Calculated properties

bcc Mo(310) with a flat, clean surface, primitive surface cell / r2SCAN (remark: not checked against measurements) / interband reflection probability of electrons 0.42
fcc Ir(100) with an ordered adlayer of one H atom per primitive surface cell, primitive surface cell / r2SCAN (remark: not checked against measurements; the layer's order was imposed; the layer has no moiré or disorder to scatter from) / interband reflection probability of electrons 0.10
Si-terminated IrSi(100) surface, MnP structure type, atomically flat and clean, cleaved so that the top layer lies 0.76 Å above the next layer, (Si), 1×1 cell / r2SCAN (remark: not checked against measurements) / interband reflection probability of electrons 0.34
fcc Cu(111) with an ordered adlayer of one H atom per primitive surface cell, primitive surface cell / r2SCAN (remark: not checked against measurements; the layer's order was imposed; the layer has no moiré or disorder to scatter from) / interband reflection probability of electrons 0.00
δ-Ni2Si(010) with a flat, clean surface, minimal surface repeat unit / r2SCAN (remark: not checked against measurements) / interband reflection probability of electrons 0.37
L12 Ni3Si(111) with a flat, clean surface, minimal surface repeat unit / r2SCAN (remark: not checked against measurements) / interband reflection probability of electrons 0.31
D022 Al3V(112) with a flat, clean surface, minimal surface repeat unit / r2SCAN (remark: not checked against measurements) / interband reflection probability of electrons 0.08
Co/Si-terminated B20 CoSi(210) with a flat, clean surface, cut with its top layer 0.18 Å above the next (Co/Si) layer, termination variant 1, primitive surface cell / r2SCAN (remark: not checked against measurements; leaves out conduction by topological surface states; a lower electronic state was found but not used) / interband reflection probability of electrons 0.33
hcp Ru(10-10) with an ordered adlayer of one O atom per primitive surface cell, cut with its top layer 0.78 Å above the next, primitive surface cell / r2SCAN (remark: not checked against measurements; the layer's order was imposed; the layer has no moiré or disorder to scatter from) / interband reflection probability of electrons 0.50
Al/Sc-terminated L12 Al3Sc(100) with a flat, clean surface, minimal surface repeat unit / r2SCAN (remark: not checked against measurements) / interband reflection probability of electrons 0.01
clean HfSi(010) surface (FeB-type structure), minimal surface repeat unit / r2SCAN (remark: not checked against measurements) / interband reflection probability of electrons 0.23
Zr-terminated Zr2Si(110) surface, CuAl2 structure type, atomically flat and clean, cleaved so that the top layer lies 0.87 Å above the next layer, (Si), 1×1 cell / r2SCAN (remark: not checked against measurements) / interband reflection probability of electrons 0.22
MnP-type PtSi(010) with a flat, clean surface, primitive surface cell / r2SCAN (remark: not checked against measurements) / interband reflection probability of electrons 0.10
atomically flat, clean C40 VSi2 (10-11) surface with Si termination, terminated with the top layer 0.52 Å above the next (Si/V) layer, (1×1) surface cell / r2SCAN (remark: not checked against measurements) / interband reflection probability of electrons 0.16
Ca-terminated CaSi(010) surface, CrB structure type, atomically flat and clean, cleaved so that the top layer lies 0.75 Å above the next layer, (Si), 1×1 cell / r2SCAN (remark: not checked against measurements) / interband reflection probability of electrons 0.01
Al/Ni-terminated Cmmm Ni5Al3(110) with a flat, clean surface, primitive surface cell, with the a axis shorter than b / r2SCAN (remark: not checked against measurements) / interband reflection probability of electrons 0.23